Computed values

A (100) slab of Co2InZr2 (P4/mbm, #127) was studied in r²SCAN, where its surface energy equals 1.94 J/m². The (110) surface of CaLaAlO4 (I4mm) was studied in r²SCAN, where its ionization potential equals 5.72 eV. Ca23O32ZnZr4 (Amm2, #38) was studied in r²SCAN0, where its net moment equals 0.00 μB per atom. Within r²SCAN, β1-NiZn (P4/mmm) is found to have a shear modulus of 71 GPa and a Young's modulus of 186 GPa. Within a search for hops corrected in HSE06 (with a learned potential, which alone relaxed some or all structures), orthorhombic perovskite strontium stannate (Pnma, #62) (ion: Cu, by: interstitial, directions: 1) (remark: here with no correction for the supercell's size) is found to have a migration barrier for interstitial Cu along the easiest path, by HSE06 of 0.951 eV. Within r²SCAN+rVV10, against HSE06's band edges, a F interstitial in titanium disulfide (R-3m, #166) is found to have a defect's donor level, below the conduction-band bottom of 0.24 eV, a defect's acceptor level, above the valence-band top of 0.41 eV and a defect's deepest level, from the nearer band edge of 0.24 eV. Within the study of a defect (r²SCAN, against HSE06's band edges), a Mn substitutional on Zn in As2O7SrZn (P2_1/c, #14) is found to have a defect's formation energy in mid-gap, under the growth that favours it of -0.23 eV. Within r²SCAN+rVV10, CaEu2Zn (P4/mmm, #123) is found to have a largest atomic moment of 6.95 μB, a magnetisation of 0.00 T, a size of the spin polarisation at Fermi level of 0.00 % and a lead of parallel spins over the best other order of -50 meV per magnetic atom. Within r²SCAN, N8Y3Zr5 (R-3m, #166) is found to have a bulk modulus of 227 GPa. Within HSE06, Br9Cs2KSb2 (P-3m1, #164) is found to have a calculated band gap of 2.37 eV. BaF6Se (P1, #1) was studied in HSE06, where its calculated least direct gap equals 6.39 eV and its calculated band gap with spin-orbit coupling equals 6.24 eV. A Be interstitial in N4Ti6Zn (Cmcm, #63) was studied in r²SCAN, where its binding energy of one added Be atom equals -3.02 eV, its volume that one added Be atom takes up equals 8.6 Å³ and its change of the cell's net moment with one Be atom added equals 0.00 μB. Within r²SCAN, AcHf2N3 (Immm, #71) is found to have a net moment of 0.00 μB per atom. Within r²SCAN, a (20-23) slab of MoSn2 (P6_222, #180) is found to have a work function of 4.30 eV. Within r²SCAN, cubic nickel oxide is found to have a density of 6.88 g/cm³ and a cohesive energy of 4.91 eV/atom. Measurements on NiO (Fm-3m) find a density of 6.898 g/cm³ (bunsenite, 298 K) and a cohesive energy of 219 kcal/mol. Within PBEsol, F6FeNaSr (P2_12_12_1, #19) is found to have an energy of formation of -2.90 eV per atom.